DFT results

Crystal, Space group, System, Theory, Remark, Result
rhombohedral Bi2Te3, R-3m, interstitial B, DFT-HSE06, a lower state may be missing; this method missed its lab check, highest stable charge 3 e; lowest stable charge 0.00 e
S-site Al in free-standing 1T-SnS2 single layer, -, -, dielectric-dependent range-separated hybrid r2SCAN, a further charge may be stable, highest stable charge 0.00 e; lowest stable charge -2 e
zinc blende ZnSe, -, O interstitial, DFT-HSE06, a further charge may be stable; a lower state may be missing; this method missed its lab check, highest stable charge 0.00 e; lowest stable charge -2 e
B-Ta2O5, -, Cr atom occupying a Ta lattice site, DFT-HSE06, a further charge may be stable; this method missed its lab check, highest stable charge 1 e; lowest stable charge -2 e
rhombohedral Sb2Te3, R-3m, interstitial W, r2SCAN+rVV10 with HSE06 band edges, a lower state may be missing; a further charge may be stable; this method missed its lab check, highest stable charge 2 e; lowest stable charge 1 e
InAl7N8, Cm, "Zr on In's site, an ordered alloy", DD-RSH-CAM, a lower state may be missing; a further charge may be stable; this method missed its lab check, highest stable charge 1 e; lowest stable charge 0.00 e
zircon (ZrSiO4), -, Gd atom occupying a Si lattice site, DD-RSH-CAM, the carriers may be the host's own; a charge may not be stable; this method missed its lab check, highest stable charge 3 e
tetragonal PbTiO3, -, C atom occupying a Ti lattice site, DD-RSH-CAM, a further charge may be stable, highest stable charge 2 e; lowest stable charge -2 e
α-CaF2, -, vanadium atom occupying a Ca lattice site, DFT-HSE06, the carriers may be the host's own; a charge may not be stable; this method missed its lab check, highest stable charge 3 e
tungstenite (WS2), "P6_3/mmc, hexagonal", Mg atom occupying a W lattice site, DFT-HSE06, -, highest stable charge 0.00 e; lowest stable charge -2 e
As2Se3, C2/m, "W on As's site, on the 4i site with 6 Se neighbours at a mean 2.68 Å", DD-RSH-CAM, a charge may not be stable; a further charge may be stable; this method missed its lab check, highest stable charge 3 e; lowest stable charge -4 e
α-quartz SiO2, -, Au interstitial, r2SCAN with HSE06 band edges, a lower state may be missing; the carriers may be the host's own; a charge may not be stable; a further charge may be stable, highest stable charge 2 e
4H-SiC, P63mc, "Bi on Si's site, on the 2b site with 4 C neighbours at a mean 1.89 Å", DFT-HSE06, a lower state may be missing; a further charge may be stable; this method missed its lab check, highest stable charge 1 e; lowest stable charge 0.00 e
2H-WSe2, -, P atom occupying a Se lattice site, DFT-HSE06, not checked against measurements, highest stable charge 0.00 e; lowest stable charge -1 e
HfZrO4, "P-1, triclinic", "W atom occupying a Hf lattice site, atomically ordered alloy", r2SCAN with HSE06 band edges, -, highest stable charge 2 e
GeAsSe, "Pnna, orthorhombic", P atom occupying a Se lattice site, DD-RSH-CAM, this method missed its lab check, highest stable charge 1 e; lowest stable charge -1 e
zinc blende BP, -, Cu interstitial, DD-RSH-CAM, a lower state may be missing; this method missed its lab check, highest stable charge 1 e; lowest stable charge 0.00 e
hexagonal La2O3, "P-3m1, trigonal", As atom occupying a La lattice site, r2SCAN with HSE06 band edges, a further charge may be stable, highest stable charge 2 e; lowest stable charge 0.00 e
ferroelectric orthorhombic HfO2, -, B atom occupying a Hf lattice site, DFT-HSE06, the carriers may be the host's own; a charge may not be stable; not checked against measurements, highest stable charge 3 e
alpha-AlF3, R-3c, As on Al's site, DD-RSH-CAM, -, highest stable charge 2 e; lowest stable charge -4 e
zinc blende GeSi, "F-43m, cubic", K atom occupying a Si lattice site, DFT-HSE06, a further charge may be stable, highest stable charge 1 e
α-Si3N4, P31c, "Be on Si's site, on the 6c site with 4 N neighbours at a mean 1.73 Å", DFT-HSE06, a further charge may be stable, highest stable charge 0.00 e; lowest stable charge -2 e
YAl3N4, "Cm, monoclinic", "Mg atom occupying an Al lattice site, ordered alloy, Wyckoff position 2a, coordinated by 4 N at an average distance of 1.95 Å", r2SCAN with HSE06 band edges, a further charge may be stable; this method missed its lab check, highest stable charge 1 e; lowest stable charge -1 e
GeSi3, "P-4m2, tetragonal", "Ga atom occupying a Ge lattice site, atomically ordered alloy", DD-RSH-CAM, this method missed its lab check, highest stable charge 0.00 e; lowest stable charge -1 e